DFT results

cubic Rb2KGaF6 by an independent-particle absorption spectrum (r²SCAN, shifted to HSE06's gap) => calculated height of the onset of absorption above the band gap 0.39 eV, birefringence at 589 nm 0.000, refractive index at 589 nm 1.43